Simulation summary

Zr2CSn MAX phase (space group No. 194), (0001) biaxial strain, ε = -0.75% by SevenNet-0 (machine-learned potential) => strain-induced change in total energy 0.986 meV per atom, average of the two in-plane principal stresses (tension taken as positive) -1.171 GPa
Sn2GeSi (space group No. 115), +0.5% [110] uniaxial strain by GFN1-xTB (tight binding) => strain-induced change in total energy 0.094 meV per atom, uniaxial normal stress (compression negative) 0.214 GPa
zincblende zinc selenide (space group No. 216), (001) biaxial strain, ε = +0.5% by PET-OMat-S (machine-learned potential) => strain-induced change in total energy 0.267 meV per atom, average of the two in-plane principal stresses (tension taken as positive) 0.363 GPa
Ge2InSbTe5 (space group No. 156), uniaxial ε_[1-100] = +3%, ε_⊥ = 0 by rVV10 => strain-induced change in total energy 4.748 meV per atom, uniaxial normal stress (compression negative) 1.596 GPa
In2SbI (space group P63mc), -1% biaxial strain in the (0001) plane by PET-OMat-S+D3(BJ) (machine-learned potential) => strain-induced change in total energy 1.068 meV per atom, average of the two in-plane principal stresses (tension taken as positive) -0.433 GPa
cesium silver antimony chloride double perovskite (space group No. 225), +3.6% shear deformation between [110] and [001] by TPSS => strain-induced change in total energy 1.003 meV per atom, τ 0.285 GPa
In3GaP2As2 (space group No. 8), (001) biaxial strain, ε = +1.5% by PET-OMAD-S (machine-learned potential) => strain-induced change in total energy 3.604 meV per atom, average of the two in-plane principal stresses (tension taken as positive) 1.485 GPa
YRh3C (yttrium rhodium carbide) (space group No. 221), +3% [111] uniaxial strain by DFT-LDA => strain-induced change in total energy 8.888 meV per atom, uniaxial normal stress (compression negative) 6.754 GPa
CaMnSnO4 (calcium manganese tin oxide) (space group No. 74), +3% [100] uniaxial strain by rigid-ion Morse (force field) => strain-induced change in total energy 6.021 meV per atom, uniaxial normal stress (compression negative) 4.574 GPa
Ti7NiSi8 (titanium nickel silicide) (space group No. 8), (001) biaxial strain, ε = -4.5% by SevenNet-l3i5 (machine-learned potential) => strain-induced change in total energy 38.17 meV per atom, average of the two in-plane principal stresses (tension taken as positive) -9.190 GPa
ε-TiH2 (space group I4/mmm), +1.6% biaxial strain in the (001) plane, other dimensions held by PET-OMAD-S (machine-learned potential) => strain-induced change in total energy 3.290 meV per atom, average of the two in-plane principal stresses (tension taken as positive) 4.648 GPa
tetragonal perovskite SRO (space group No. 140), +1% biaxial (001) strain at constant perpendicular cell length by MACE-MPA-0 (machine-learned potential) => strain-induced change in total energy 2.594 meV per atom, average of the two in-plane principal stresses (tension taken as positive) 3.242 GPa
SrCaTi2O6 (strontium calcium titanium oxide) (space group No. 121), +4.5% shear deformation between [100] and [001] by MACE-MPA-0 (machine-learned potential) => strain-induced change in total energy 4.411 meV per atom, τ 4.323 GPa
CdI2-type tin diselenide, -2.25% [0001] uniaxial strain by MACE-MPA-0+D3(BJ) (machine-learned potential) => strain-induced change in total energy 0.891 meV per atom, uniaxial normal stress (compression negative) -0.488 GPa
Ag2Al3 intermetallic (space group No. 164), uniaxial ε_[0001] = -4.5%, ε_⊥ = 0 by EAM (force field) => strain-induced change in total energy 16.17 meV per atom, uniaxial normal stress (compression negative) -6.333 GPa
TaNb3W4Mo4 intermetallic (space group No. 8), +1.5% [100] uniaxial strain by GGA-PBE => strain-induced change in total energy 3.002 meV per atom, uniaxial normal stress (compression negative) 3.644 GPa
Zn3SSe2 (space group Cmc21), -4.5% biaxial strain in the (100) plane, other dimensions held by Stillinger-Weber (force field) => strain-induced change in total energy 58.22 meV per atom, average of the two in-plane principal stresses (tension taken as positive) -11.09 GPa
tetragonal germanium dioxide, +3% shear deformation between [110] and [001] by rigid-ion Morse (force field) => strain-induced change in total energy 4.470 meV per atom, τ 5.083 GPa
HgZn3Te4 (mercury zinc telluride) (space group No. 38), uniaxial ε_[010] = -3%, ε_⊥ = 0 by Stillinger-Weber (force field) => strain-induced change in total energy 7.146 meV per atom, uniaxial normal stress (compression negative) -2.653 GPa
MgZnSiO4 (space group No. 74), +1.2% [010] uniaxial strain by rigid-ion Morse (force field) => strain-induced change in total energy 1.090 meV per atom, uniaxial normal stress (compression negative) 3.030 GPa
LaSnAlTiO6 (space group No. 216), -1.2% [001] uniaxial strain by GGA-PBEsol => strain-induced change in total energy 1.340 meV per atom, uniaxial normal stress (compression negative) -3.086 GPa
Y5Ni2Bi intermetallic (space group No. 140), +2.4% biaxial (001) strain at constant perpendicular cell length by PET-OMAD-S (machine-learned potential) => strain-induced change in total energy 11.05 meV per atom, average of the two in-plane principal stresses (tension taken as positive) 2.873 GPa
GeSi3O8 (space group No. 71), (001) biaxial strain, ε = +1.5% by PET-MAD-S 1.6 (machine-learned potential) => strain-induced change in total energy 9.034 meV per atom, average of the two in-plane principal stresses (tension taken as positive) 11.39 GPa
Ti4Nb4C5 (titanium niobium carbide) (space group No. 8), (001) biaxial strain, ε = +1.2% by PET-OMat-S (machine-learned potential) => strain-induced change in total energy 4.403 meV per atom, average of the two in-plane principal stresses (tension taken as positive) 4.440 GPa
Mo2S3Te (space group No. 187), (0001) biaxial strain, ε = -2% by MACE-MPA-0+D3(BJ) (machine-learned potential) => strain-induced change in total energy 13.71 meV per atom, average of the two in-plane principal stresses (tension taken as positive) -6.047 GPa
Sr3ZrHfTiO9 (space group Amm2), +0.75% biaxial strain in the (100) plane by PET-OMAD-S (machine-learned potential) => strain-induced change in total energy 1.465 meV per atom, average of the two in-plane principal stresses (tension taken as positive) 2.357 GPa
K2Si2O5 (space group I41/a), -2% biaxial strain in the (110) plane by PET-OMAD-S (machine-learned potential) => strain-induced change in total energy 2.170 meV per atom, average of the two in-plane principal stresses (tension taken as positive) -0.940 GPa
SnSiO4 (space group No. 65), +3% biaxial (001) strain at constant perpendicular cell length by rigid-ion Morse (force field) => strain-induced change in total energy 31.66 meV per atom, average of the two in-plane principal stresses (tension taken as positive) 15.50 GPa
brookite (titanium dioxide), -0.5% [010] uniaxial strain by GFN1-xTB (tight binding) => strain-induced change in total energy 0.135 meV per atom, uniaxial normal stress (compression negative) -0.906 GPa
WMo3Se2Te6 (space group No. 156), (0001) biaxial strain, ε = +1.2% by r²SCAN+rVV10 => strain-induced change in total energy 3.672 meV per atom, average of the two in-plane principal stresses (tension taken as positive) 1.975 GPa
silver sulfide (Ag2S) (space group No. 63), -1.5% biaxial (001) strain at constant perpendicular cell length by MACE-MPA-0 (machine-learned potential) (remark: doubtful: it relaxed to a cell whose proportions differ from the given one's by over 8%) => strain-induced change in total energy 3.263 meV per atom, average of the two in-plane principal stresses (tension taken as positive) -1.584 GPa
Sn5S3Se7 (space group P3m1), -3% biaxial strain in the (0001) plane by r²SCAN+D3(BJ) => strain-induced change in total energy 21.84 meV per atom, average of the two in-plane principal stresses (tension taken as positive) -4.808 GPa